Simulation summary

compound & space group & theory & remark & ω_max(Γ) [cm^-1] \\
\hline
orthorhombic CoNi₅Pt₆ & Immm & PET-OMat-S (machine-learned potential) & without LO-TO splitting & 235 \\
monoclinic Ag₂Cr₂O₇ & C2/m & SevenNet-0 (machine-learned potential) & without LO-TO splitting & 874 \\